DFT results

compound & symmetry & system & theory & m_e* [m_0] \\
\hline
Cu₂MgSiTe₃S & Pc & - & PBEsol+D3(BJ) & 0.38 \\
indium gallium aluminum arsenide InGa₂Al₃As₆ & P3m1 & +1.6% uniaxial strain along [11-20], other dimensions held & r²SCAN+D3(BJ) & 0.16 \\